Simulation summary

compound  case  theory  remark  result
β-Si3N4(0001) with 6.0 NH2 and 6.0 NH per nm²  reaction N-H* + BF3 → N-BF2* + HF (first ligand exchange), 1.50 nm² cell  r²SCAN+rVV10  -  vacuum-aligned highest occupied eigenvalue of the slab in the final state without any gas-phase product -4.77 eV; lowest unoccupied eigenvalue of the final-state slab (E_vac = 0, any gas-phase product removed) -0.80 eV; Δμz per cell (z outward, surface after the step minus surface before, any gaseous product removed) -0.44 e Å
α-cristobalite SiO2(101) with 4.9 single silanols per nm²  reaction Y-O-H* + GaMe3 → Y-O-GaMe2* + CH4 (next cycle's ligand exchange; following O-H* + YCp3 → O-Y(C5H5)2* + CpH and then O-Y(C5H5)2* + H2O → O-Y(C5H5)(OH)* + CpH and then O-Y(C5H5)(OH)* + H2O → O-Y(OH)2* + CpH; the grafted Y is bonded to three O and one OH of the surface), 1.63 nm² cell  r²SCAN+rVV10  a surface group had already gained or lost an atom, unlike in the equation; the starting fragment isn't quite the equation's  energy of the slab's highest occupied state with respect to vacuum prior to reaction -6.86 eV; E_LUMO − E_vac of the slab before reaction -1.23 eV; transition-state shift in the cell's outward dipole with respect to the surface before the reaction step -0.27 e Å